DFT results

At the Boltzmann equation in r²SCAN level, CuGaGeS4 [I-4] (temperature: 300) shows a mean lattice thermal conductivity in r2SCAN at 300 K of 12.3 W/(m K).
At the Boltzmann equation in r²SCAN level, HP-rubidium triborate (temperature: 300) shows a mean lattice thermal conductivity in r2SCAN at 300 K of 2.99 W/(m K), a lattice thermal conductivity in its worst direction at 300 K by the Boltzmann equation in r2SCAN of 1.49 W/(m K), a ratio of the best direction's lattice thermal conductivity to the worst's at 300 K by the Boltzmann equation in r2SCAN of 2.75, a mean width of the phonons, as a share of their frequency, at 300 K by the Boltzmann equation in r2SCAN of 2.0 % and a share of the lattice thermal conductivity that is tunnelling between modes at 300 K by the Boltzmann equation in r2SCAN of 17 %.
According to Boltzmann equation in r²SCAN, double perovskite Ba2HoSbO6 (temperature: 300) has a mean lattice thermal conductivity in r2SCAN at 300 K of 4.48 W/(m K), a lattice thermal conductivity in its worst direction at 300 K by the Boltzmann equation in r2SCAN of 4.48 W/(m K), a ratio of the best direction's lattice thermal conductivity to the worst's at 300 K by the Boltzmann equation in r2SCAN of 1.00, a mean width of the phonons, as a share of their frequency, in r2SCAN at 300 K of 2.2 % and a share of the lattice thermal conductivity that is tunnelling between modes at 300 K by the Boltzmann equation in r2SCAN of 8 %.
According to Boltzmann equation in r²SCAN, BaZn2N2 [P-3m1] (temperature: 300) has a mean lattice thermal conductivity in r2SCAN at 300 K of 3.78 W/(m K), a lattice thermal conductivity in its worst direction at 300 K by the Boltzmann equation in r2SCAN of 3.74 W/(m K), a ratio of the best direction's lattice thermal conductivity to the worst's at 300 K by the Boltzmann equation in r2SCAN of 1.03, a mean width of the phonons, as a share of their frequency, in r2SCAN at 300 K of 5.0 % and a share of the lattice thermal conductivity that is tunnelling between modes at 300 K by the Boltzmann equation in r2SCAN of 6 %.
At the Boltzmann equation in r²SCAN level, SrZnF4 [I41/a] (temperature: 300) shows a mean lattice thermal conductivity in r2SCAN at 300 K of 1.91 W/(m K), a lattice thermal conductivity in its worst direction at 300 K by the Boltzmann equation in r2SCAN of 1.72 W/(m K), a ratio of the best direction's lattice thermal conductivity to the worst's at 300 K by the Boltzmann equation in r2SCAN of 1.16, a mean width of the phonons, as a share of their frequency, at 300 K by the Boltzmann equation in r2SCAN of 5.4 % and a share of the lattice thermal conductivity that is tunnelling between modes at 300 K by the Boltzmann equation in r2SCAN of 24 %.
According to Boltzmann equation in r²SCAN, RhAsS [P213] (temperature: 300) has a mean lattice thermal conductivity in r2SCAN at 300 K of 29.1 W/(m K).
At the Boltzmann equation in r²SCAN level, rhombohedral BaTiO3 [R3m] (temperature: 300) shows a mean lattice thermal conductivity in r2SCAN at 300 K of 7.3 W/(m K). Experimentally, BaTiO3 (P4mm) has a thermal conductivity of 6 W/(m K) (300 K).
At the Boltzmann equation in r²SCAN level, lithium bismuthate (LiBiO3) [R3c] (temperature: 300) shows a mean lattice thermal conductivity in r2SCAN at 300 K of 9.86 W/(m K).